formula  system  method  remark  result
V_Ga near the interface of SiO2 on the polar faces of GaN  6.0 Å into the GaN from interface 1 (Ga-face (0001) GaN against SiO2), site bonded to 4 N  hybrid DFT (HSE06)  one site in one model; a metastable level; the defect moves or rebonds away from this site; this method missed its lab check  ε(+2/+1) − E_VBM, GaN 1.06 eV; energy from the +2/+1 defect transition level up to the GaN CBM 2.15 eV; (+2/+1) charge transition level above the VBM of amorphous SiO2 2.08 eV; trap level (+2/+1) below EC of a-SiO2 5.40 eV; ε(+1/0) − E_VBM, GaN 1.03 eV; energy from the +1/0 defect transition level up to the GaN CBM 2.18 eV
an N vacancy near the interface of Si3N4 on the polar faces of GaN  6.0 Å into the GaN from interface 2, the N face, (000-1), of GaN against Si3N4, at a site bonded to 4 Ga  TASK  one site in one model; one charge is only metastable; the same calculation in HSE06 missed its lab check  ε(+3/+1) − E_VBM, GaN -0.06 eV; ε(+2/+1) − E_VBM, GaN -0.13 eV
N vacancy with 2 H atoms added near the interface between Al2O3 and GaN(0001)  1.5 Å deep in GaN, interface 1, Ga-face (0001) GaN/Al2O3  hybrid DFT (HSE06)  one site in one model; the passivant doesn't stay bonded at the defect; the defect moves or rebonds away from this site; includes a wider rearrangement of the stack; its depth differs with its charge; this method missed its lab check  ε(+5/+3) − E_VBM, GaN 1.40 eV; ε(+3/+1) − E_VBM, GaN 1.95 eV